Calculated properties

* Yb₆Mg₂Sb₂Te₅ (No. 166): HSE calculated band gap E_g 1.07 eV
* GeV₂MoO₁₀ (No. 4): r2SCAN+U volumetric swelling on lithium uptake -1.6 %, V_avg for Li intercalation 2.80 V, ΔE vs. competing phases (Li-filled host) 73 meV/atom, inserted Li per f.u. 1, average binding energy per Li atom in the voids 2.80 eV
* Ca₃ZnO (No. 221), (110) face: GGA-PBEsol specific surface energy 0.71 J/m^2
* SiC₂H₃F₃ (No. 28): HSE calculated smallest valence-to-conduction band separation at the same k-point 7.64 eV
* RuV26N27 (P-6m2): r²SCAN net magnetic moment μ 0.00 μB/atom
* NaCl-type BaSe: HSE ΔH_f -2.29 eV atom⁻¹ [lab value: formation enthalpy = -89 kcal/mol (298.15 K)]
* BaZrTi5O3N5 (I4/mmm): r²SCAN net magnetic moment μ 0.00 μB/atom
* rock-salt LaO (Fm-3m), (111) surface: r²SCAN specific surface energy 1.14 J/m^2